{"compound": "Pt", "space_group": "Fm-3m", "system": "in tension along [111], other stresses relaxed", "method": "RPBE", "remark": "sensitive to the electronic smearing; past the first instability in r2SCAN", "σ_true (tension, ε = 20%) [GPa]": 19.7, "σ_true (tension, ε = 22.5%) [GPa]": 19.9, "σ_true (tension, ε = 25%) [GPa]": 19.8, "σ_true (tension, ε = 27.5%) [GPa]": 19.4}
{"compound": "W", "space_group": "Im-3m", "system": "ordered alloy with Ta on 1 of 16 W sites, neutral W15Ta cell of symmetry Pm-3m, in tension along [100], other stresses relaxed", "method": "DFT-PBEsol", "σ_true (tension, ε = 1%) [GPa]": 4.14, "σ_true (tension, ε = 2.5%) [GPa]": 9.88, "σ_true (tension, ε = 5%) [GPa]": 18.0, "σ_true (tension, ε = 7.5%) [GPa]": 24.1, "σ_true (tension, ε = 10%) [GPa]": 28.1, "σ_true (tension, ε = 12.5%) [GPa]": 29.7}
{"compound": "GaSb", "space_group": "F-43m", "system": "in tension along [211], other stresses relaxed", "method": "RPBE", "σ_true (tension, ε = 15%) [GPa]": 7.13, "σ_true (tension, ε = 17.5%) [GPa]": 7.33, "σ_true (tension, ε = 20%) [GPa]": 7.06}
{"compound": "AlAs", "space_group": "F-43m", "system": "under a constant hydrostatic tension of 2 GPa, in tension along [100], other stresses relaxed, stress and strain counted from the hydrostatic state", "method": "DFT-PBEsol", "σ_true (tension, ε = 15%) [GPa]": 12.5, "σ_true (tension, ε = 17.5%) [GPa]": 14.5, "σ_true (tension, ε = 20%) [GPa]": 16.3, "σ_true (tension, ε = 22.5%) [GPa]": 17.9, "σ_true (tension, ε = 25%) [GPa]": 19.2, "σ_true (tension, ε = 27.5%) [GPa]": 20.1}
{"compound": "CoAl", "space_group": "Pm-3m", "system": "in uniaxial strain normal to (100), lateral lattice held", "method": "DFT-PBEsol", "σ_true (tension, ε = 1.2%) [GPa]": 3.38, "σ_true (tension, ε = 3%) [GPa]": 7.69, "σ_true (tension, ε = 6%) [GPa]": 13.5, "σ_true (tension, ε = 9%) [GPa]": 18.3, "σ_true (tension, ε = 12%) [GPa]": 22.2, "σ_true (tension, ε = 15%) [GPa]": 25.1}
{"compound": "InP", "space_group": "F-43m", "system": "ordered alloy with C substituting for 1 of 8 In atoms, neutral In7CP8 cell of symmetry R3m, in tension along [111], other stresses relaxed", "method": "RPBE", "remark": "may be of another magnetic state; the cell distorts with no load, and only one orientation of that was followed", "σ_true (tension, ε = 1%) [GPa]": 0.67, "σ_true (tension, ε = 2.5%) [GPa]": 1.66, "σ_true (tension, ε = 5%) [GPa]": 3.15, "σ_true (tension, ε = 7.5%) [GPa]": 4.46, "σ_true (tension, ε = 10%) [GPa]": 5.48, "σ_true (tension, ε = 12.5%) [GPa]": 6.16}
{"compound": "WC", "space_group": "P-6m2", "system": "WC-type structure, in uniaxial strain normal to (0001), lateral lattice held", "method": "RPBE", "remark": "past the first instability in r2SCAN", "σ_true (tension, ε = 15%) [GPa]": 85.1, "σ_true (tension, ε = 18%) [GPa]": 92.7, "σ_true (tension, ε = 21%) [GPa]": 97.7, "σ_true (tension, ε = 24%) [GPa]": 100.2, "σ_true (tension, ε = 27%) [GPa]": 100.7, "σ_true (tension, ε = 30%) [GPa]": 100.0}
{"compound": "CuZn", "space_group": "Pm-3m", "system": "in tension along [111], other stresses relaxed", "method": "DFT-r2SCAN", "remark": "past the first instability in r2SCAN", "σ_true (tension, ε = 5%) [GPa]": 9.14, "σ_true (tension, ε = 7.5%) [GPa]": 12.0, "σ_true (tension, ε = 10%) [GPa]": 13.7, "σ_true (tension, ε = 12.5%) [GPa]": 15.4, "σ_true (tension, ε = 15%) [GPa]": 16.0, "σ_true (tension, ε = 17.5%) [GPa]": 16.4}
{"compound": "BeO", "space_group": "P63mc", "system": "wurtzite structure, in tension along [10-10], other stresses relaxed", "method": "RPBE", "σ_true (tension, ε = 13.8%) [GPa]": 30.7, "σ_true (tension, ε = 15%) [GPa]": -9.03}
{"compound": "Al3Ni2", "space_group": "P-3m1", "system": "D513 structure, in tension along [10-10], other stresses relaxed", "method": "RPBE", "σ_true (tension, ε = 1%) [GPa]": 1.93, "σ_true (tension, ε = 2.5%) [GPa]": 4.55, "σ_true (tension, ε = 5%) [GPa]": 8.32, "σ_true (tension, ε = 7.5%) [GPa]": 11.3, "σ_true (tension, ε = 10%) [GPa]": 13.5, "σ_true (tension, ε = 12.5%) [GPa]": 15.1}
{"compound": "InAs", "space_group": "F-43m", "system": "under a constant hydrostatic pressure of 4 GPa, in tension along [111], other stresses relaxed, stress and strain counted from the hydrostatic state", "method": "RPBE", "σ_true (tension, ε = 1%) [GPa]": 0.87, "σ_true (tension, ε = 2.5%) [GPa]": 2.18, "σ_true (tension, ε = 5%) [GPa]": 4.34, "σ_true (tension, ε = 7.5%) [GPa]": 6.39, "σ_true (tension, ε = 10%) [GPa]": 8.22, "σ_true (tension, ε = 12.5%) [GPa]": 9.82}
{"compound": "AlTi", "space_group": "P4/mmm", "system": "L10 structure, in uniaxial strain normal to (001), lateral lattice held", "method": "RPBE", "σ_true (tension, ε = 1.2%) [GPa]": 1.95, "σ_true (tension, ε = 3%) [GPa]": 4.70}
{"compound": "Si3N4", "space_group": "P31c", "system": "α-Si3N4-type structure, in tension along [2-1-10], other stresses relaxed", "method": "RPBE", "σ_true (tension, ε = 1%) [GPa]": 3.31, "σ_true (tension, ε = 2.5%) [GPa]": 8.22, "σ_true (tension, ε = 5%) [GPa]": 16.1, "σ_true (tension, ε = 7.5%) [GPa]": 23.6, "σ_true (tension, ε = 10%) [GPa]": 30.5, "σ_true (tension, ε = 12.5%) [GPa]": 36.6}
{"compound": "TiSi2", "space_group": "Cmcm", "system": "C49 structure, axes a < c < b, in tension along [100], other stresses relaxed", "method": "DFT-PBEsol", "σ_true (tension, ε = 1%) [GPa]": 2.32, "σ_true (tension, ε = 2.5%) [GPa]": 5.59, "σ_true (tension, ε = 5%) [GPa]": 10.4, "σ_true (tension, ε = 7.5%) [GPa]": 14.5, "σ_true (tension, ε = 10%) [GPa]": 17.9, "σ_true (tension, ε = 12.5%) [GPa]": 20.5}
{"compound": "BP", "space_group": "F-43m", "system": "in tension along [110], other stresses relaxed", "method": "RPBE", "remark": "past the first instability in r2SCAN", "σ_true (tension, ε = 22.5%) [GPa]": 39.9, "σ_true (tension, ε = 25%) [GPa]": 40.4, "σ_true (tension, ε = 27.5%) [GPa]": 40.5, "σ_true (tension, ε = 30%) [GPa]": 40.2, "σ_true (tension, ε = 32.5%) [GPa]": 39.4}
{"compound": "GeTe", "space_group": "R3m", "system": "polar rhombohedral structure, in uniaxial strain normal to (11-20), lateral lattice held", "method": "RPBE", "remark": "past the first instability in r2SCAN", "σ_true (tension, ε = 24%) [GPa]": 7.09, "σ_true (tension, ε = 27%) [GPa]": 6.97, "σ_true (tension, ε = 30%) [GPa]": 6.58}
{"compound": "Ru", "space_group": "Fm-3m", "system": "in tension along [210], other stresses relaxed", "method": "DFT-r2SCAN", "remark": "past the first instability in r2SCAN", "σ_true (tension, ε = 20%) [GPa]": 36.7}
{"compound": "Fe", "space_group": "Im-3m", "system": "in tension along [110], other stresses relaxed", "method": "RPBE", "remark": "functionals differ widely for this metal; past the first instability in PBEsol", "σ_true (tension, ε = 30%) [GPa]": 30.2, "σ_true (tension, ε = 32.5%) [GPa]": 30.4, "σ_true (tension, ε = 35%) [GPa]": 30.3, "σ_true (tension, ε = 37.5%) [GPa]": 29.9, "σ_true (tension, ε = 40%) [GPa]": 29.3}
{"compound": "WSe2", "space_group": "P63/mmc", "system": "2H polytype, in tension along [10-10], other stresses relaxed", "method": "r²SCAN+rVV10", "σ_true (tension, ε = 15%) [GPa]": 19.0, "σ_true (tension, ε = 17.5%) [GPa]": 20.7, "σ_true (tension, ε = 20%) [GPa]": 22.1, "σ_true (tension, ε = 22.5%) [GPa]": 23.2, "σ_true (tension, ε = 25%) [GPa]": 23.9, "σ_true (tension, ε = 27.5%) [GPa]": 24.2}
{"compound": "Al2Pt", "space_group": "Fm-3m", "system": "fluorite-type structure, in uniaxial strain normal to (100), lateral lattice held", "method": "DFT-r2SCAN", "σ_true (tension, ε = 1.2%) [GPa]": 2.21, "σ_true (tension, ε = 3%) [GPa]": 5.24, "σ_true (tension, ε = 6%) [GPa]": 9.73, "σ_true (tension, ε = 9%) [GPa]": 13.6, "σ_true (tension, ε = 12%) [GPa]": 16.9, "σ_true (tension, ε = 15%) [GPa]": 19.7}
{"compound": "TiN", "space_group": "Fm-3m", "system": "ordered alloy with Co substituting for 1 of 8 Ti atoms, neutral Ti7CoN8 cell of symmetry Fm-3m, in tension along [100], other stresses relaxed", "method": "DFT-r2SCAN", "σ_true (tension, ε = 15%) [GPa]": 32.3, "σ_true (tension, ε = 17.5%) [GPa]": 32.0, "σ_true (tension, ε = 20%) [GPa]": 31.1}